First-principles data

We ran r2SCAN+rVV10 on Ti₃NbC₂N₂ [R3m] and found that its mean density of states in a window of roughly ±0.2 eV centred on EF is 0.358 states/eV per atom.
When the NiAuSn₆(10-10) surface [R-3] (5.5 Å slab) is calculated with PBEsol (remark: doubtful), the mean density of states in a window of roughly ±0.2 eV centred on EF is 0.473 states/eV per atom.
When the Rh₅Pt₂(101) surface [I4/mmm] (8.0 Å slab) is calculated with r2SCAN, the mean density of states in a window of roughly ±0.2 eV centred on EF is 1.632 states/eV per atom.
When the YFe₂BSi(100) surface [I4mm] (7.4 Å slab) is calculated with HSE06, the mean density of states in a window of roughly ±0.2 eV centred on EF is 0.346 states/eV per atom, the spin polarization ratio near the Fermi energy is 28.58 % and the maximum local spin moment is 2.886 Bohr magnetons.
We ran r2SCAN+SOC on the Ta₄NbW(110) surface [P4/mmm] (6.9 Å slab) and found that its mean density of states in a window of roughly ±0.2 eV centred on EF is 1.070 states/eV per atom.
We ran HSE06 on the Au₂Ga₅(001) surface [C2/c] (7.4 Å slab) and found that its mean density of states in a window of roughly ±0.2 eV centred on EF is 0.327 states/eV per atom.
We ran r2SCAN on the Zr₃CAs(110) surface [Cmcm] (6.6 Å slab) and found that its mean density of states in a window of roughly ±0.2 eV centred on EF is 0.661 states/eV per atom.
When La3Co2Ni4 [C2/m] is calculated with r2SCAN+rVV10, the mean density of states in a window of roughly ±0.2 eV centred on EF is 0.798 states/eV per atom.
We ran r2SCAN+rVV10 on the Ru₃Ir₂NiAl₂(110) surface [P4/mmm] (5.8 Å slab) and found that its mean density of states in a window of roughly ±0.2 eV centred on EF is 1.019 states/eV per atom.
When the L12-ordered CoPt₃(111) surface (11.1 Å slab) is calculated with SCAN+rVV10, the mean density of states in a window of roughly ±0.2 eV centred on EF is 0.760 states/eV per atom, the spin polarization ratio near the Fermi energy is -2.53 % and the maximum local spin moment is 2.319 Bohr magnetons.
We ran PBEsol on the Pd₄AuCu(110) surface [P4/mmm] (11.7 Å slab) and found that its mean density of states in a window of roughly ±0.2 eV centred on EF is 1.387 states/eV per atom.
We ran HSE06 on the BaRhCu₂(11-20) surface [R3m] (4.3 Å slab) and found that its mean density of states in a window of roughly ±0.2 eV centred on EF is 0.504 states/eV per atom.
When the AgIn₄(100) surface [I4/m] (3.4 Å slab) is calculated with HSE06 (remark: doubtful), the mean density of states in a window of roughly ±0.2 eV centred on EF is 0.593 states/eV per atom.
We ran MS0 on the Ca₂ScO₃(001) surface [Immm] (19.7 Å slab) and found that its mean density of states in a window of roughly ±0.2 eV centred on EF is 0.289 states/eV per atom.
When a (001) film of Fe2Pt (about 11 Å thick) is calculated with HSE06, the mean density of states in a window of roughly ±0.2 eV centred on EF is 0.318 states/eV per atom, the spin polarization ratio near the Fermi energy is -23.99 % and the maximum local spin moment is 3.450 Bohr magnetons.
We ran r2SCAN-L on RuIr₄Co₃ [P4/mmm] and found that its mean density of states in a window of roughly ±0.2 eV centred on EF is 1.135 states/eV per atom, its spin polarization ratio near the Fermi energy is -12.94 % and its maximum local spin moment is 1.496 Bohr magnetons.
When the (11-20) surface of YSc2Pd4Zn [R-3m] (6.8 Å film) is calculated with r2SCAN+SOC, the mean density of states in a window of roughly ±0.2 eV centred on EF is 0.602 states/eV per atom.
When the tungsten diboride(11-20) surface [R-3m] (4.5 Å slab) is calculated with r2SCAN+SOC, the mean density of states in a window of roughly ±0.2 eV centred on EF is 0.153 states/eV per atom.
We ran HSEsol on the Y₅N(11-20) surface [R-3m] (3.5 Å slab) and found that its mean density of states in a window of roughly ±0.2 eV centred on EF is 1.046 states/eV per atom.
When a (001) film of Au3In (about 10 Å thick, with Al for the outermost In) is calculated with PBEsol (remark: doubtful), the mean density of states in a window of roughly ±0.2 eV centred on EF is 0.332 states/eV per atom.
We ran LDA on a two-dimensional (2D) nanosheet of HfTiSe₃Te [Pm] (2L) and found that its mean density of states in a window of roughly ±0.2 eV centred on EF is 0.255 states/eV per atom.
When the chromium aluminium carbide(11-20) surface [R3m] (7.0 Å slab) is calculated with HISS, the mean density of states in a window of roughly ±0.2 eV centred on EF is 0.144 states/eV per atom, the spin polarization ratio near the Fermi energy is -7.19 % and the maximum local spin moment is 2.794 Bohr magnetons.
When a (001) surface slab of Mg₃PtPd (~9 Å thick ({110} of the parent tetragonal lattice), outermost Mg replaced by Zn) is calculated with HSE06, the mean density of states in a window of roughly ±0.2 eV centred on EF is 0.332 states/eV per atom.
When the Ti₂Mo₃(11-20) surface [R-3m] (8.8 Å slab) is calculated with BEEF-vdW, the mean density of states in a window of roughly ±0.2 eV centred on EF is 1.008 states/eV per atom.